First-principles data

formula	symmetry	case	functional	lowest optical phonon at the zone centre (negative if imaginary) [cm⁻¹]
InGa$_3$Al$_2$N$_6$	P$\bar{4}$m2, tetragonal	-2.25% biaxial strain in the (110) plane, other dimensions held	DFT (PBE)	90.25
CsNaMgSe$_2$	P$\bar{4}$m2, tetragonal	-	DFT (LDA)	-56.86
ordered Sc$_{0.25}$In$_{0.5}$Al$_{0.25}$N	P3m1, trigonal	-	DFT (PBEsol)	67.87
half-Heusler LiMgBi	-	-	MACE-MPA-0 (machine-learned potential)	187.5